{"formula": "monoclinic ordered LiGaSe1.5Te0.5", "sg": "C2", "case": "-2% (010) biaxial strain", "xc": "DFT-r2SCAN", "ε(0)": 8.4}
{"formula": "rhombohedral Y2LuAlO6", "sg": "R-3", "case": "+2% biaxial (10-10) strain at constant perpendicular cell length", "xc": "DFT-r2SCAN", "min. optical phonon freq. at Γ (imag. as negative) [1/cm]": 131.4, "ε∞ (isotropic average)": 3.935, "directionally averaged long-wavelength refractive index": 1.984}
{"formula": "rhombohedral RbLaS2", "sg": "R3m", "case": "in the unit cell of CsLaS2", "xc": "DFT-HSE06", "computed Eg (direct) [eV]": 3.813}
{"formula": "tetragonal BaMnGa2Ge", "sg": "P4/mmm", "xc": "DFT-PBEsol", "min. optical phonon freq. at Γ (imag. as negative) [1/cm]": 101.3}